WC gives Sn4SiCGe4 (space group P1) (remark: doubtful: it includes the strain energy of another functional's geometry) an excess enthalpy over a mechanical mixture of I$\bar{4}$ Si$_5$CGe$_4$ and I$\bar{4}$ Sn$_5$CGe$_4$ of 0.806 meV atom⁻¹.